| compound | symmetry | case | method | remark | result |
|---|---|---|---|---|---|
| anatase (TiO₂) | - | N_O defect, spin magnetic moments of 1 and 2 μB in charge states +4 and +3, respectively, metastable in charge state +4 | DD-r²SCAN | it has rearranged away from the named sites; one charge is never the lowest (negative U); from an extrapolated curve; such values missed their lab check | reorganisation energy λ for q = +3, starting at the q = +4 equilibrium geometry 3.86 eV |
| monoclinic HfO2 | P21/c | W on Hf's site next to a vacancy of Hf, charge -1, spin 1/2, about C1 symmetry, nucleus: Hf with 7 O at 2.04 to 2.24 Å, 2.22 Å from the atom with the most spin | PBEsol on HSE06 geometries | this charge is never the stable one; the isotropic part lacks core polarization | isotropic component of the ¹⁷⁷Hf hyperfine tensor -16.2 MHz; dipolar ¹⁷⁷Hf hyperfine coupling constant T (A∥ = a_iso + 2T) -0.44 MHz |